Simulation summary

Experimentally, HgI2 (phase not stated) has an electron mass of 0.39 m_e (along c, polaron mass, at 5 K or lower, cyclotron resonance) and an electron mass of 0.37 m_e (single crystal, in the basal plane, 1.2 K, cyclotron resonance). yellow HgI2 (Cmc21) was studied in r2SCAN+rVV10, where its electron m* (∥ c) equals 0.51 m_0, its b-axis electron effective mass equals 1.1 m_0 and its effective electron mass in the a direction equals 1.2 m_0.
TlPbBr3 (R3c) was studied in r2SCAN+rVV10, where its effective mass of electrons in the (001) plane equals 0.86 m_0 and its electron m* (∥ c) equals 1.6 m_0.
Within DFT (r2SCAN), RbH2PO3 (P21/c) is found to have a me* (5° from c*) of 1.4 m_0, a b-axis electron effective mass of 2.9 m_0 and an effective mass of electrons at an angle of 5° to the crystallographic a axis of 4.7 m_0.
MgMoO4 (Cmcm) was studied in DFT (r2SCAN), where its effective electron mass in the a direction equals 4.9 m_0, its b-axis electron effective mass equals 5.4 m_0 and its electron m* (∥ c) equals 11 m_0.